When Sn$_2$Ga$_4$FeSc$_2$ in I4/mmm ((001) in-plane biaxial strain of +1.5%, no out-of-plane cell relaxation) is calculated with HSE06 (remark: doubtful), the mean density of states in a window of roughly ±0.2 eV centred on E$_F$ is 0.208 states/eV per atom.
We ran HSE12s on C$_4$N$_5$S$_3$ in P-1 (external pressure of 1.5 GPa) and found that its computed electronic band gap is 0.0 eV.
When Cr$_2$Sc$_2$Ca$_3$As$_2$O$_5$ in I4/mmm is calculated with GGA-PBEsol, the computed electronic band gap is 0.0 eV.
When SrGe$_2$Sb$_2$ in R-3m is calculated with LDA, the average volume per atom is 27 Å³ per atom.
When Cd$_3$S$_2$Se in R3m is calculated with r²SCAN+SOC, the average electron effective mass is 0.13 mₑ.
When CaAuAl in Pnma is calculated with WC, the mean density of states in a window of roughly ±0.4 eV centred on E$_F$ is 0.450 states/eV per atom.
When Na$_2$GeMoN$_4$ in I-4 is calculated with PET-OMat-S (machine-learned potential), the average volume per atom is 14 Å³ per atom.
When AgZn$_2$Au in P4/mmm is calculated with GGA-PBEsol, the formation enthalpy is -0.1 eV/atom.
We ran r²SCAN on Ti4TaC5 in I4/m (at 5 GPa) and found that its volumetric change is -1.719 %.
When germanium diarsenide in Pa-3 is calculated with r²SCAN, the mean density of states in a window of roughly ±0.4 eV centred on E$_F$ is 0.340 states/eV per atom.
We ran HSE06 on Gd$_2$BaS$_3$ in C2/m (in the unit cell of BaGd$_2$Se$_3$) and found that its net magnetic moment μ is 0.0 μB/atom.
When CoNiSi$_4$ in R-3m is calculated with rSCAN (remark: doubtful: it includes the strain energy of another functional's geometry), the formation enthalpy is -0.4 eV/atom.
When CuBiS in P1 is calculated with r²SCAN, the a is 4.071 Å, the b-axis lattice constant is 5.827 Å, the c lattice constant is 6.304 Å, the D$_{calc}$ is 7.045 g/cm^3 and the ⟨d$_{NN}$⟩ is 2.400 Å.
We ran N12-SX on Pb2As2S3Po2 in P-3m1 and found that its computed electronic band gap is 0.5 eV.
When MoZr$_2$Cd in P4/mmm is calculated with GGA-PBEsol, the formation enthalpy is -0.1 eV/atom.
We ran GGA-PBEsol on VCr$_2$CdO$_6$ in R3 (R3 atomic arrangement with 75% mixed pairs) and found that its mean density of states in a window of roughly ±0.4 eV centred on E$_F$ is 0.396 states/eV per atom, its spin polarization near the Fermi level is 95.27 %, its highest spin magnetic moment among all atomic sites is 2.457 μ_B and its configurational energy relative to the ordered R3 structure containing 100% unlike pairs is 5.575 meV/atom.
We ran M06-SX on SrNiF6 in R-3 and found that its average electron effective mass is 3.69 mₑ.
We ran vdW-DF-cx on SnCuSb in F-43m and found that its isotropic shear modulus μ (Hill approximation) is 11.76 GPa, its VRH Young's modulus is 33.31 GPa, its second-order elastic constant C$_{11}$ is 113.1 GPa, its second-order elastic constant C$_{12}$ is 43.26 GPa, its second-order elastic constant C$_{44}$ is 4.47 GPa and its ν$_{VRH}$ is 0.417.
When Ga$_5$InZn$_2$Sr$_2$ in C2 is calculated with r²SCAN, the average volume per atom is 21 Å³ per atom.
We ran rev-vdW-DF2 on hexagonal mercuric oxide (biaxially strained by -1.5% in the (10-10) plane) and found that its computed lowest direct band-gap energy E$_{dir}$ is 1.175 eV.
When Fe3Ga in Immm is calculated with PBEsol+DMFT, the long-time d-shell moment in the paramagnet (maximum over sites) is 1.654 μ_B and the instantaneous d-shell moment (maximum over sites) is 2.270 μ_B.
We ran AM05 on Li2SiO3 in Cmc21 (+1.2% uniaxial strain along [010]) and found that its energy difference ΔE with respect to the unstrained lattice is 0.446 meV/atom and its applied uniaxial stress (σ > 0 for tension) is 1.167 GPa.
We ran LDA on Fe2CoPtNi2 in P4mm (remark: without LO-TO splitting) and found that its top zone-centre optical mode is 291 cm-1.
We ran PBEsol+DMFT on WCo$_5$Si$_4$ in P4/mmm and found that its long-time d-shell moment in the paramagnet (maximum over sites) is 0.301 μ_B, its instantaneous d-shell moment (maximum over sites) is 1.378 μ_B and its mass enhancement factor is 1.450.
When Si$_3$Ge$_6$C in R3m is calculated with GGA-PBEsol, the mean density of states in a window of roughly ±0.2 eV centred on E$_F$ is 0.072 states/eV per atom.
We ran rVV10 on Ta3ReS6Se2 in Imm2 (+1.5% biaxial strain in the (010) plane) and found that its average volume per atom is 21 Å³ per atom.
We ran AM05 on Ti6VAl5 in P2/m (remark: doubtful: it includes the strain energy of another functional's geometry) and found that its formation enthalpy is -0.3 eV/atom.
When Zn2SSe in P3m1 is calculated with GGA-PBEsol, the elastic Debye temperature θ$_D$ is 305.0 K.
We ran r²SCAN on Ga$_4$InP$_4$Sb in Cm (in the unit cell of InGa$_4$As$_4$Sb) and found that its ⟨d$_{NN}$⟩ is 2.467 Å and its mean bond length between the P site and its 4 nearest neighbours is 2.500 Å.
When Mn$_3$B$_4$ in Immm (biaxially strained by -1% in the (010) plane) is calculated with GGA-PBEsol, the maximum first-shell bond length around boron is 1.757 Å and the lattice strain perpendicular to the (010) planes is 0.623 %.
When MnNa2SnTe4 in P-4 is calculated with TASK (remark: doubtful), the directional harmonic mean hole mass ⟨1/m$_h$*⟩⁻¹ is 6.971 mₑ.
When AlGa$_3$NAs$_3$ in P3m1 is calculated with PET-OMat-S (machine-learned potential), the second-order elastic constant C$_{44}$ is 32.87 GPa, the ν$_{VRH}$ is 0.300, the Vickers hardness (empirical model) is 4.842 GPa, the polycrystalline longitudinal elastic wave velocity v$_l$ is 4.851 km/s, the transverse elastic wave velocity in the polycrystal is 2.591 km/s and the elastic Debye temperature θ$_D$ is 314.2 K.